First-principles data

one Cs adatom on unsupported monolayer graphene bearing a divacancy in the 555-777 configuration, at its landing site; r²SCAN+rVV10; net Bader charge of Cs: 0.89 e; atomic moment of cesium by Hirshfeld analysis: 0.00 Bohr magnetons; total magnetisation: 0.0 Bohr magnetons; nearest-neighbour Cs–C distance: 3.24 Å
In on Al's site near the interface of Al2O3 on As-terminated In0.5Ga0.5As(001), interface 1 (upper In0.5Ga0.5As(001), As-terminated, against Al2O3) + 5.1 Å into a-Al2O3, site with 5 bonded O; HSE (remark: one site in one model); total spin magnetic moment (q = -2): 0.00 Bohr magnetons; minimum bond length at the In atom (In–O bond), charge state -2: 2.114 Å; atomic charge of In in the intrinsic atomic orbital basis, charge state -2: 0.72 e
SiO2 on (1-100) 4H-SiC, C atom (bonded to 1 H at 1.10 Å and 3 Si at 1.89 Å; bonded to the added H; 3.0 Å into the 4H-SiC from the interface) at interstitial H (charge +1; 2.1 Å into the 4H-SiC from the interface) in a stack; PBEsol ΔSCF on HSE06 geometries (remark: atoms' shifts narrowly missed their lab check; one small model of the interface); shift in the carbon 1s core-electron binding energy from its mean inside the pristine 4H-SiC: 1.12 eV; C 1s binding energy shift due to initial-state effects, relative to the line averaged over the 4H-SiC interior before the defect is introduced: 1.10 eV; final-state shift ΔE_final(C 1s) vs. the mean line inside defect-free 4H-SiC: 0.02 eV
bare (111)-oriented palladium surface, ordered monolayer of the thiol C4H10S (R-SH → RS* + ½ H2, R = butyl), 4.36 × 10¹⁴ molecules/cm², 2 per cell; optB88-vdW on rev-vdW-DF2 geometries (remark: not checked against measurements; r2SCAN+rVV10's magnetism here may be an artefact; noisy by about 0.05 eV); bare-substrate work function: 5.58 eV
AuAl2 (space group Fm-3m, No. 225), W incorporated on the Al sublattice; r²SCAN (remark: not checked against measurements); heat of solution of tungsten (references: bulk W and bulk Al): 3.30 eV
Y-doped m-HfO2 (P21/c, 6.25% cation substitution, charge-compensating vacancies at 1.56% of O sites, dopants sequentially filling neighboring cation planes normal to the polar-phase b axis), Hf30Y2O63 supercell, cell shape and volume relaxed to zero stress; r²SCAN+rVV10 (remark: not checked against measurements); ⟨ε_∞⟩: 4.52
the aqueous oxidation of the Si-Ge bond of SiF3-Ge(GeH3)3 (a cluster model of SiGe) by peracetic acid, 3 further explicit waters, etchant at 1 mol/L, multistep oxidation; r²SCAN-D4/SMD//B3LYP-D4 (remark: this method missed its lab check); ΔG_RC relative to isolated reactants (T = 25 °C): 25.8 kJ/mol; Gibbs free energy of the first transition state (Si-O bond formation and H transfer) relative to the separated reactants at 25 °C: 30.9 kJ/mol; Gibbs energy change from the separated reactants to the first intermediate (adduct) at 25 °C: 14.3 kJ/mol; Gibbs free energy of TS2 (Si–O bond formation) relative to the separated reactants at 25 °C: 43.0 kJ/mol; ΔG(IM2) relative to isolated reactants (adduct, T = 25 °C): 10.4 kJ/mol; Gibbs energy of the third transition state relative to the separated reactants (Ge-O forms, Si-Ge breaks and O-O breaks, 25 °C): 3.4 kJ/mol
4H-SiC (space group P63mc), Sc on Si's site next to interstitial F, 4H polytype, charge -2, on the Si site with 4 C at 1.88 to 1.89 Å, atom: F with 3 Si at 1.90 to 2.06 Å, 1 Sc at 2.21 Å and 6 C at 2.25 to 2.42 Å, part of the defect; HSE06 ΔSCF on r²SCAN geometries (remark: such values missed their lab check, which had only other elements); F 1s core-level binding energy shift relative to substitutional F on the C site in charge state +1: -3.27 eV
BN (space group F-43m), Mg on B's site next to a vacancy of B, charge -1, spin 1/2, about C1 symmetry, nucleus: N with 3 B at 1.48 to 1.51 Å, 2.8 Å from the atom with the most spin; HSE (remark: the ground state is unsure); local p-channel spin population (PAW-sphere projection): 0.132 electrons
gas-phase oxidative addition Rh(hfac)(CO)2 + CH3CH2I -> Rh(C2H5)(hfac)I(CO)2 (hfac = hexafluoroacetylacetonate), hfac: hexafluoroacetylacetonate; transition-state theory with Eckart tunneling on r²SCAN-D4//ωB97X-D3(BJ) (remark: the same calculation in ωB97M-V missed its lab check on rates; may be far slower at low pressure; backside and radical paths weren't searched); log10(k_∞/cm³ molecule⁻¹ s⁻¹) at 100 °C: -30.9; log10(k_∞/cm³ molecule⁻¹ s⁻¹) at 200 °C: -27.6; log10(k_∞/cm³ molecule⁻¹ s⁻¹) at 300 °C: -25.4; log10(k_∞/cm³ molecule⁻¹ s⁻¹) at 400 °C: -23.8
bixbyite In2O3 (space group Ia-3, No. 206), pair made of Mg incorporated on the In sublattice and interstitial F, charge -1, spin 1/2, on the In site with 6 O at a mean 2.18 Å, about C1 symmetry, nucleus: O with 1 Mg at 2.01 Å and 2 In at 2.18 to 2.26 Å, with the most spin; DD-PBE0 on HSE06 geometries (remark: a lower, rearranged state exists); ¹⁷O A_iso: -48.2 MHz; anisotropic ¹⁷O hyperfine coupling constant b (A∥ = a + 2b): -130 MHz; ¹⁷O quadrupolar coupling constant C_Q: -14.1 MHz; Voronoi spin population of the atom: 0.872 electrons
GaAs, pair made of Si incorporated on the Ga sublattice and a vacancy on the Ga sublattice, charge -1, spin 1/2, about C1 symmetry, nucleus: As with 4 Ga at 2.46 to 2.50 Å, 4.08 Å from the atom with the most spin; PBEsol on HSE06 geometries (remark: the isotropic part lacks core polarization; in a test radical the isotropic part was over 25% off the all-electron value); isotropic hyperfine coupling to arsenic-75: 18.6 MHz; ⁷⁵As dipolar hyperfine coupling A_dip (A∥ = A_iso + 2A_dip): 16.0 MHz
supported Zn_3 cluster on 1L SnS2 (1T polytype), lowest-energy isomer identified, without surface reaction; r²SCAN+rVV10 (remark: this method missed its lab check; the flat form isn't level); energy per metal atom referenced to the bulk phase of the metal: 0.85 eV; average binding energy per atom of the supported cluster, free-atom reference (positive = bound): 0.83 eV
La_Ti in an amorphous HfO2/amorphous SiO2 stack between TiN(001) electrodes with 1.7 excess O per nm², 0.6 Å from the electrode's outer plane at interface 1 (with the amorphous HfO2), at a site bonded to 5 N + 1 O, 8.6×10¹³ per cm²; r²SCAN (remark: one site in one model; not checked against measurements); E^f(E_F = E_F,electrode) with μ_La from dhcp La and μ_Ti from hcp Ti: 3.04 eV
reaction Rh(CH2CHCH2)(CO)2* → Rh(CH2CCH2)(CO)2* + H* on Si-terminated MnP-type RhSi(011) (axes b < a < c) precovered with 3.8 CH2CHCH2 per nm², periodic surface cell of 1.58 square nanometres; rev-vdW-DF2 (remark: this method missed its lab check on clean surfaces' barriers; the layer has a lower arrangement that the search missed; the surface itself rearranges; the barrier may be too low, as DFT didn't follow the whole path); E_a from the adsorbed reactant: 1.49 eV; difference in gas-referenced transition-state energy between the covered and clean surfaces (covered − clean): 0.79 eV
praseodymium-doped ZrO2 in the polar Pca2_1 phase, Pr on 6.25% of cation sites with compensating V_O on 1.56% of O sites, zero stress, single Zr30Pr2O63 SQS cell, homogeneous polarization switching with polar and spacer layers interchanged; r²SCAN+rVV10; mean anion travel with respect to the cation sublattice: 0.513 Å; effective charge of an anion over its travel: -1.97 e
Ru (space group P63/mmc), randomly placed Mo atoms on Ru sites, 3.1 per 100 lattice sites, atoms at rest, averaged over directions; PBEsol + Kubo-Greenwood; ρ_res: 3.5 μΩ·cm; ratio of residual resistivity ρ_0 to defect content: 1.1 μΩ cm per % of sites
a single Na adatom on Mo(100); r²SCAN+rVV10 (remark: this method missed its lab check on barriers; the slab's magnetism may be an artefact); lowest hopping diffusion barrier: 0.099 eV
amorphous In-Ga-Zn oxide (In:Ga:Zn = 5:1:6), Ga atom (bonded to 5 O at 1.84 to 2.08 Å), defect-free, quenched sample 5; HSE06 on r²SCAN geometries (remark: such values missed their lab check; a learned potential made the glass); ⁷¹Ga quadrupole coupling constant (C_Q): 12.9 MHz
the reaction SiCl2N(CH3)2* → N(CH3)2* + SiCl2* on Sc/Si-terminated ScSi(010) (axes c < a < b); r²SCAN+rVV10//rev-vdW-DF2 (remark: the same calculation in rev-vdW-DF2 missed its lab check; further bonds break past the saddle); E_a from the adsorbed reactant: 0.98 eV
a-In-Zn-O (cation ratio In:Zn = 1:2), Zn atom (bonded to 4 O; to 5 O without the defect; 2.87 Å from the defect) at an O vacancy with one H 2.9 Å away (charge -1; as H on metal; the missing O was bonded to 1 In and 3 Zn; the metals nearest to the vacant site are Zn at 1.5 Å, Zn at 1.6 Å, Zn at 1.9 Å, In at 2.7 Å and In at 2.9 Å); r²SCAN (remark: such values missed their lab check; a learned potential made the glass; metals trap two of the electrons, and in HSE06 such forms are almost never as stable as charge +1); zinc-67 quadrupolar coupling C_Q: -18.4 MHz; quadrupole asymmetry parameter η: 0.65
HfZrO4 (space group Pc), F on O's site next to Si on Hf's site, polar orthorhombic phase, Hf and Zr in alternate (001) planes, charge 0, spin 1/2, on the O site with 2 Hf and 1 Zr at a mean 2.11 Å, about C1 symmetry, nucleus: Hf with 7 O at 2.03 to 2.26 Å, 3.39 Å from the atom with the most spin; PBEsol on HSE06 geometries (remark: this charge is never the stable one; the isotropic part lacks core polarization); isotropic hyperfine coupling constant of ¹⁷⁷Hf: 18.0 MHz; axial part (A∥ − A_iso)/2 of the ¹⁷⁷Hf hyperfine tensor: 1.09 MHz
reaction MoO2Br2* + Si* → MoO2Br* + SiBr* on Si-terminated tetragonal MoSi2(112) precovered with 16.9 Si per nm², periodic surface cell of 1.24 square nanometres; rev-vdW-DF2 (remark: this method missed its lab check on clean surfaces' barriers; the surface itself rearranges; the layer rearranges into a lower form than its reference; the layer has a lower arrangement that the search missed); E_TS − E_IS, with the reactants adsorbed separately as the initial state: 0.63 eV
diamond cubic Si (space group Fd-3m), Ge on Si's site next to interstitial F, net spin 1 μB at charge 0 and 0 μB at charge -1, in a metastable form at charge -1; HISS (remark: one charge is never the lowest (negative U); it has rearranged away from the named sites; the pair isn't bound at some charges; one charge would lose its carrier to a band; this method missed its lab check); (0/-) CTL above the VBM: 1.50 eV; (0/-) CTL below the CBM: -0.08 eV
gas-phase proton-transfer reaction SnClF3 + HF → SnF4 + HCl; PBE0-D3(BJ)//ωB97X-D3(BJ) (remark: the same calculation in ωB97M-V missed its lab check on activation energies); enthalpy of the singlet transition state relative to the separated reactants at 298 K: 43.6 kJ/mol
Si0.5Ge0.5(100)-(2×1) with one F per dimer atom, etch step (*Ge)GeF3 + HF(g) → *GeH + GeF4(g) (HF breaking the last Ge-Ge back bond; once the site has reacted with 2 F2), in-plane supercell area: 1.22 nm2; rev-vdW-DF2//r²SCAN+rVV10 (remark: r2SCAN+rVV10 missed its lab check on barriers; one random arrangement of the alloy); reaction barrier with respect to the adsorbed reactant: 1.97 eV; transition-state energy relative to the separated reactants: 1.58 eV; reverse barrier from the adsorbed products: 1.49 eV
In-Ga-Zn oxide (amorphous, 1:2:1 metal atomic ratio), Ga atom (with a share of the trapped electrons; neighbours O at 1.86, 1.98 and 1.99 Å; nearest metal Zn at 2.36 Å; 3.17 Å from the defect) at interstitial H (charge -1; as a hydroxyl; nearest metals Zn at 2.2 Å, Ga at 2.2 Å, In at 2.7 Å, Zn at 2.8 Å and Ga at 3.1 Å); r²SCAN (remark: a learned potential made the glass; metals trap two of the electrons, and in HSE06 such forms are almost never as stable as charge +1); defect-induced increase in the s-electron population of the atom's sphere: 0.16
gas-phase silylation Ir(hfac)(CO)2 + Si2H6 → Ir(SiH3)(CO)2 + SiH3OC(CF3)(CHC(CF3)(O)), hfac: hexafluoroacetylacetonate; r²SCAN-D4//ωB97X-D3(BJ) (remark: not checked against measurements); ΔH of reaction at 298 K: 95.8 kJ/mol
amorphous In-Ga-Zn oxide (In:Ga:Zn = 2:1:3), Zn atom (bonded to 4 O; to 5 O without the defect; 2.53 Å from the defect) at an O vacancy holding one H (charge -1; as H on metal; the missing O was bonded to 2 In, 1 Ga and 1 Zn; nearest metals In at 2.0 Å, In at 2.2 Å, Zn at 2.5 Å, Ga at 3.0 Å and Zn at 3.1 Å); LAK on r²SCAN geometries (remark: such values missed their lab check; a learned potential made the glass; metals trap two of the electrons, and in HSE06 such forms are almost never as stable as charge +1); zinc-67 quadrupolar coupling C_Q: -34.2 MHz
a free-standing (111) film of 6 cation layers cut from cubic (fluorite, Fm-3m) CeO2, 1×2 cell, bare, doped with 1 Hf for Ce per 102 Å² cell, dopants in the outermost cation layer; one-shot HSE06 on r²SCAN+rVV10 orbitals and geometries (remark: the same calculation in r2SCAN+rVV10 missed its lab check); segregation energy from the film's middle (negative if favorable): 0.208 eV per Hf
intermediate formed when CuI undergoes gas-phase ligand exchange with TiCl4 to yield CuCl and TiCl3I, total spin 0, having both the existing and the new bonds; PBE0-D3(BJ)//ωB97X-D3(BJ) (remark: not checked against measurements); enthalpy minus the summed enthalpies of the isolated reactants, all at 298 K: -54.7 kJ/mol
a-In-Zn-O (cation ratio In:Zn = 2:1), In atom (neighbours O at 2.11, 2.13, 2.14, 2.14 and 2.18 Å; nearest metal Zn at 3.14 Å; 4.79 Å from the defect) at an O vacancy holding one H (charge 0; as H on metal; the missing O was bonded to 2 In and 1 Zn; nearest metals In at 2.1 Å, In at 2.2 Å, Zn at 2.8 Å, In at 3.5 Å and Zn at 3.7 Å); r²SCAN (remark: not checked against measurements; a learned potential made the glass; it may ionize in a larger cell; this method's Ga and In couplings were 30 to 70% too small in two measured radicals; the isotropic part lacks core polarization; this form is never the stable one in HSE06); isotropic hyperfine parameter a for In-115: 91.5 MHz; principal value of A(¹¹⁵In) with the smallest magnitude: 90.8 MHz; ¹¹⁵In HFCC (intermediate-magnitude principal component): 91.2 MHz; largest-magnitude principal value of the ¹¹⁵In hyperfine tensor: 92.6 MHz